Calculated properties

Compound	Space group	Case	experiment	Functional	Result
ZrSiO4	F-43m	-	ZrSiO4 (tetragonal, I41/amd): static permittivity = 12	DFT (PBE)	static k value 4.2
scandium aluminum oxide ScAlO3	I4/mcm	at p = 8 GPa	ScAlO3 (perovskite, Pnma) at ambient pressure: density = 4.28 g/cm³	DFT (PBEsol)	a-axis lattice constant 5.027 Å; c 7.125 Å; ρ 4.423 g/cm3; average distance from each atom to its closest neighbor 1.889 Å; minimum distance from Al to its nearest neighbors 1.781 Å; maximum distance from Al to its first-shell neighbors 1.859 Å